Calculated properties

Calculations on C12H12N4O2S (P-1, No. 2) with r2SCAN+rVV10 yield an energy offset between the first and second valence bands of 0.00 eV.